Simulation summary

Task: estimate the HSE06 result for the (010) surface of La3PtCu (space group C2/m) (8.1 Å film).
Answer: DOS within ~0.2 eV of E$_{F}$ 0.717 states/eV per atom

Q: What does optB88-vdW give for a film with its surfaces parallel to the (110) planes of ordered W$_{0.5}$Mo$_{0.5}$Ge$_{2}$ (≈9-Å-thick layer)?
A: The DOS within ~0.2 eV of E$_{F}$ is 0.632 states/eV per atom.

Q: What does r2SCAN give for a film with its surfaces parallel to the (111) planes of chromium platinum boride Cr$_{2}$Pt$_{6}$B (about 14 Å thick, orientation given in the ordered crystal's axes, with molybdenum in place of the outermost chromium)?
A: The DOS within ~0.2 eV of E$_{F}$ is 0.694 states/eV per atom, the DOS spin polarization near E$_{F}$ is 62.02 % and the largest single-site spin moment (m$_{max}$) is 3.689 μ_B.

Task: estimate the r2SCAN+rVV10 result for the (100) surface of Sc3NiC4 (space group Immm) (5.1 Å film).
Answer: DOS within ~0.2 eV of E$_{F}$ 0.609 states/eV per atom

Task: estimate the HSE06 result for the (110) face of WIr$_{3}$Co$_{2}$ intermetallic (space group C2/m) (d$_{slab}$ = 10.1 Å).
Answer: DOS within ~0.2 eV of E$_{F}$ 0.415 states/eV per atom, DOS spin polarization near E$_{F}$ 5.81 % and largest single-site spin moment (m$_{max}$) 2.489 μ_B

Task: estimate the r2SCAN result for the (110) face of Sc$_{2}$IrAl intermetallic (space group P4/mmm) (d$_{slab}$ = 4.7 Å).
Answer: DOS within ~0.2 eV of E$_{F}$ 0.845 states/eV per atom

Task: estimate the r2SCAN+SOC result for the (11-20) face of lanthanum yttrium phosphide LaYP$_{2}$ (space group R-3m) (d$_{slab}$ = 10.2 Å).
Answer: DOS within ~0.2 eV of E$_{F}$ 0.242 states/eV per atom

Task: estimate the HISS+SOC result for the (11-20) face of SrAu$_{2}$AgZn$_{2}$ intermetallic (space group P-3m1) (d$_{slab}$ = 8.9 Å) (remark: doubtful).
Answer: DOS within ~0.2 eV of E$_{F}$ 0.387 states/eV per atom

Task: estimate the r2SCAN result for the barium palladium tin antimonide BaPd$_{2}$SnSb (space group P2$_{1}$/m) (remark: doubtful).
Answer: DOS within ~0.2 eV of E$_{F}$ 0.444 states/eV per atom

Q: What does LDA give for the (100) face of titanium molybdenum silicide Ti$_{2}$Mo$_{3}$Si$_{3}$ (space group Ibam) (d$_{slab}$ = 9.6 Å)?
A: The DOS within ~0.2 eV of E$_{F}$ is 0.949 states/eV per atom.

Q: What does HSE06 give for the (11-20) face of Sc$_{2}$Zr$_{3}$Zn$_{2}$ intermetallic (space group R3m) (d$_{slab}$ = 11.9 Å)?
A: The DOS within ~0.2 eV of E$_{F}$ is 0.684 states/eV per atom.

Q: What does r2SCAN give for the (001) face of TaNb$_{2}$W$_{8}$ intermetallic (space group C2/m) (d$_{slab}$ = 6.9 Å)?
A: The DOS within ~0.2 eV of E$_{F}$ is 0.829 states/eV per atom.